Within r²SCAN, ordered InP0.375Sb0.625 (Cm, no. 8) (Cm order with 54% unlike pairs) is found to have an atomic volume of 31.4 Å³ per atom. BaSi7P10 (P1, no. 1) (+1.6% biaxial strain in the (001) plane, other dimensions held) was studied in HSE, where its calculated direct gap E_g,dir equals 1.569 eV, its ΔE vs. the undeformed cell equals 5.441 meV/atom and its avg. in-plane stress (+ = tension) equals 2.377 GPa. Pt2Mg3 (P-3m1) was studied in HSE, where its bulk elastic modulus equals 91 GPa. Within HSE, HfCaN2O8 (P-3, no. 147) (on the lattice of SrHfN2O8) is found to have an average distance from each atom to its closest neighbor of 1.528 Å and a ⟨d⟩ from the Ca site to its 12 NNs of 2.812 Å. Within LDA, MnN2O2 (P-3m1) is found to have a net spin moment of 0.60 μB per atom. chalcopyrite CuBSe2 (I-42d) (-3% biaxial strain in the (001) plane) was studied in vdW-DF-cx, where its ΔE vs. the undeformed cell equals 14.84 meV/atom and its avg. in-plane stress (+ = tension) equals -4.713 GPa. Lu5Se4O (I4/mmm, no. 139) was studied in SevenNet-l3i5 (machine-learned potential), where its minimum optical phonon frequency ω_min at the Γ point (imaginary modes negative) equals -216.4 1/cm. Within r²SCAN, GaAlLi2K4P4 (I222, no. 23) (+1.5% biaxial strain in the (001) plane) is found to have a harmonic mean of the directional hole effective masses of 1.822 m_e, a ΔE vs. the undeformed cell of 1.973 meV/atom and an avg. in-plane stress (+ = tension) of 0.959 GPa. ZnAg9 (Pmmm, no. 47) was studied in PET-MAD-S 1.6 (machine-learned potential), where its enthalpy of formation equals 0.00 eV atom⁻¹. ScY3S4 (Pm-3m, no. 221) was studied in AM05, where its electronic density of states near the Fermi level (within about 0.4 eV) equals 0.457 states/eV per atom. PtCoTi6 (I4/mmm, no. 139) (+2% biaxial strain in the (001) plane) was studied in GGA-PBEsol (remark: doubtful: the average over energy may be far from the value at the Fermi level itself, and can even change the other way), where its electronic density of states near the Fermi level (within about 0.2 eV) equals 1.278 states/eV per atom. ZrPb2O2Se2 (I4/mmm, no. 139) (+2% uniaxial strain along [110]) was studied in r²SCAN, where its atomic volume equals 20.7 Å³ per atom. CaMgSTe (Amm2, no. 38) was studied in HSE, where its calculated band gap equals 2.03 eV. NaCu2VSe4 (P-42m) was studied in GGA-PBEsol, where its enthalpy of formation equals -0.58 eV atom⁻¹. Within rVV10, C10H6Ga2F4N4 (C2/m, no. 12) is found to have an atomic volume of 11.8 Å³ per atom. Cu3Co4Fe (Pmmm, no. 47) (+3% biaxial strain in the (100) plane, other dimensions held) was studied in r²SCAN, where its net spin moment equals 1.32 μB per atom.